Calculated properties

chromium titanium nitride CrTiN2 (P4/mmm)
functional: SevenNet-0 (machine-learned potential)
atomic volume: 9.3 A^3/atom

Si3CGe2 (I-4m2), (100) facet, film thickness 3.6 Å
functional: GGA-PBEsol
electron affinity: 4.23 eV

BiSbSe3 (Pnma), (100) facet, film thickness 17.4 Å
functional: HSE
computed energy band gap: 1.47 eV

hafnium titanium niobium nitride Hf2Ti2NbN5 (R3m)
functional: GGA-PBEsol
near-Fermi-level density of states (DOS, window half-width ≈ 0.4 eV): 0.365 states/eV per atom

Nb2CN (C2/m), (100) facet, film thickness 6.7 Å
functional: PET-OMat-S (machine-learned potential)
surface energy per unit area: 1.10 J/m^2

niobium chromium aluminum carbide NbCrAlC (P-6m2)
functional: PET-OMat-S (machine-learned potential)
remark: without LO-TO splitting
highest Γ-point phonon frequency: 622 cm-1

Ga6AlAs6Sb (P1), neutral antimony-on-gallium antisite defect (site 3 of 6), 28-atom supercell, referenced to the pure elements
functional: r²SCAN
remark: doubtful: it includes the strain energy of another functional's geometry
formation energy E_f: 2.68 eV

ordered In0.8Al0.2As (Cm)
functional: GGA-PBE
Debye temperature ΘD from the average sound velocity: 253.9 K

low cristobalite (SiO2), (100) facet, film thickness 7.6 Å
functional: GGA-PBEsol
computed energy band gap: 5.62 eV
observed: bulk SiO2 (phase not stated): band gap = 9.0 eV (indirect)

fcc Ti, (110) facet, film thickness 8.6 Å
functional: spline MEAM (force field)
surface energy per unit area: 1.66 J/m^2
observed: Ti (phase not stated): mean surface energy = 1.69 J/m² (at the melting point)

Ti2Ni2GeSi (Pmn21), (100) facet, film thickness 5.5 Å
functional: optB88-vdW
vacuum work function: 4.41 eV

CoCu2Au3In6 intermetallic (P2/m)
functional: r²SCAN
near-Fermi-level density of states (DOS, window half-width ≈ 0.4 eV): 0.399 states/eV per atom